DFT results

## Li2AgBiF6 in R3
DFT (r2SCAN) results
density: 6.241 g/cm³
mean NN distance: 2.033 Å
unit cell dimension a: 5.519 Å
c-axis lattice parameter: 13.46 Å
average F-site bond length (4 nearest neighbors): 2.202 Å

## rhombohedral V2O3
DFT (r2SCAN) results
remark: doubtful: the result may have an error that comes from the set-up or the analysis
maximum phonon frequency at Γ (simulation cell): 570.0 cm-1

## Cu2CaGeSe4 in No. 121
OFR2 results
heat of formation: -0.65 eV atom⁻¹

## SrAgP in No. 187
SevenNet-0 (machine-learned potential) results
polycrystalline shear modulus in the Voigt-Reuss-Hill approximation: 19.86 GPa
E_VRH: 53.65 GPa
stiffness matrix element C11: 105.0 GPa
stiffness matrix element C12: 67.47 GPa
stiffness matrix element C13: 32.70 GPa
stiffness matrix element C33: 80.06 GPa